Computed values

## CoNi in R-3m, (0001) surface, 8.0 Å film
HSE06 hybrid DFT results
remark: doubtful: the run may have ended in a false, metastable or unconverged electronic or spin state
magnetic moment per atom: 1.39 μ_B/atom